crystal  space group  case  method  near-Fermi-level density of states (DOS, window half-width ≈ 0.2 eV) [states/eV per atom]
monoclinic Mg4Ni3  C2/m  -1.5% isotropic strain within the (001) plane  LDA  0.601